Within DFT-PBEsol, Mg6SiSn2 [No. 71] is found to have a volume of 24.0 Å3/atom.